DFT results

crystal  symmetry  functional  remark  highest optical phonon frequency at Γ [cm⁻¹]
ZnSnTe₂  P6₃mc, #186  PET-OMAD-S+D3(BJ) (machine-learned potential)  without LO-TO splitting  213
ZrKSe₂F  P2₁/m, #11  DFT-PBEsol  without LO-TO splitting  489
RhRuZrMg  F-43m, #216  SevenNet-0 (machine-learned potential)  without LO-TO splitting  288
Pt₂ZrS₂Se₄  Cm, #8  PET-MAD-S 1.6+D3(BJ) (machine-learned potential)  without LO-TO splitting  316
GaZn₂CuSr  Imm2, #44  PET-MAD-S 1.6 (machine-learned potential)  without LO-TO splitting  194
Mn₂SrC₂  I4/mmm, #139  SevenNet-l3i5 (machine-learned potential)  without LO-TO splitting  529
Ca3Mg2Ag  P4/mmm  DFT-PBEsol  without LO-TO splitting  208
V3CrMn  Cmcm  PET-OMat-S (machine-learned potential)  without LO-TO splitting  327
In8Se  I4/mmm  DFT-PBEsol  without LO-TO splitting  100
HfLaAs₂  R-3m, #166  DFT-PBEsol  without LO-TO splitting  207
Zn₂Au₄YMg  R-3m, #166  DFT-PBEsol  without LO-TO splitting  295
Y2RhSn  P21/m  DFT-PBEsol  without LO-TO splitting  184
diindium pentatelluride (In₂Te₅)  C2/m, #12  rVV10  without LO-TO splitting  184
Al₂CuTi₃  P2/m, #10  MACE-MPA-0 (machine-learned potential)  without LO-TO splitting  316
Pb5STe4  R-3m  DFT-PBEsol  without LO-TO splitting  181
SnCuAg₂Te₄  I-42m, #121  DFT (r2SCAN)  without LO-TO splitting  175
Zr4GeSi  P4/mcc  PET-OMat-S (machine-learned potential)  without LO-TO splitting  327
MoCa₂N₃  P-1, #2  DFT-PBEsol  without LO-TO splitting  892
Cu₆Ag  Immm, #71  EAM (force field)  without LO-TO splitting  253
PtHf₆Te₂  P-62m, #189  PET-OMat-S (machine-learned potential)  without LO-TO splitting  167
PdV₂  P4/nmm, #129  PET-OMat-S (machine-learned potential)  without LO-TO splitting  307
SnAg₂RaSe₄  I222, #23  DFT-PBEsol  without LO-TO splitting  228
Ni₂PtB  Cmcm, #63  PET-OMat-S (machine-learned potential)  without LO-TO splitting  552
ScZr2P  Cmcm  PET-MAD-S 1.6 (machine-learned potential)  without LO-TO splitting  314